r²SCAN run on Co2NiBeB2 (Cmcm) finished: ΔH_f = -0.18 eV per atom
r²SCAN run on orthorhombic SnPbS2 (Pmc2_1, #26) finished: conduction-band effective mass = 0.22 mₑ
PBEsol, Reuss's bound at 300 K run on orthorhombic SnAuNa (Pnma, #62) finished: PBEsol-calculated K_Reuss at room temperature = 44.3 GPa
r²SCAN run on CsWO3F (Cmc21) finished: calculated energy band gap = 2.28 eV
the Bethe-Salpeter equation (on r²SCAN's bands) run on vacancy-ordered double perovskite ZrRb2Cl6, gap: G0W0 finished: BSE binding energy of the lowest singlet exciton = 1.805 eV, offset of the lowest optically bright exciton above S_1 = 363 meV, total oscillator strength f_tot of the first bright exciton = 1.52 per nm³, oscillator strength of the first bright exciton along its strongest polarization direction = 1.5 per nm³, energy of the lowest singlet exciton relative to the lowest triplet = 207.2 meV
GW (G0W0@r²SCAN) run on tetragonal La2O2Te (I4/mmm, #139), start: r²SCAN finished: calculated energy band gap = 3.34 eV
r²SCAN+U run on orthorhombic NiLiF3 (Imm2, #44) finished: ΔH_f = -2.62 eV per atom
r²SCAN run on tetragonal Sn2ZnIr2Ti2 (I-42d, #122) finished: calculated energy band gap = 0.90 eV
r²SCAN, of the electrons alone, at long wavelengths run on monoclinic Sc2Se3 (C2/m, #12) finished: optical refractive index = 2.908, birefringence magnitude = 0.113
a learned potential, harmonic, on a structure that the potential relaxed and DFT didn't run on orthorhombic GaCu2KS3 (Ama2, #40), element: K finished: lowest Γ-point optical phonon frequency from a machine-learned potential (negative if imaginary) = 36 1/cm, highest Γ-point phonon frequency without LO-TO splitting (machine-learning potential) = 428 1/cm, lowest vibrational wavenumber among modes that double the unit cell (machine-learned force field, negative when imaginary) = -15 1/cm, largest imaginary phonon frequency from a machine-learning potential (given as negative, 0 if none) = -15 1/cm, MLIP maximum phonon frequency = 438 1/cm
r²SCAN run on monoclinic PdNiLa2I (Cm, #8) finished: magnetic moment per atom = 0.00 μ_B/atom
r²SCAN run on monoclinic Be2NaF5 (C2/c, #15) finished: ρ = 3.06 g/cc, energy above the lowest-energy combination of other phases = 88 meV/atom, cohesive energy per atom = 4.94 eV per atom
r²SCAN+rVV10 run on tetragonal HgMoNbZr2 (I4mm, #107) finished: V/N = 19.6 Å^3/atom
GGA-PBE run on hexagonal Sn5Ni3K (P6/mmm, #191) finished: ρ = 5.99 g/cc, energy above the lowest-energy combination of other phases = 31 meV/atom, cohesive energy per atom = 3.65 eV per atom, electronic density of states at the Fermi level N(E_F) = 0.63 per eV per atom
rev-vdW-DF2 run on trigonal BeMg2Br6 (P-31m, #162) finished: ρ = 3.95 g/cc, energy above the lowest-energy combination of other phases = 96 meV/atom
HSE run on BaPb3SnS5 (R3m) finished: calculated energy band gap = 1.08 eV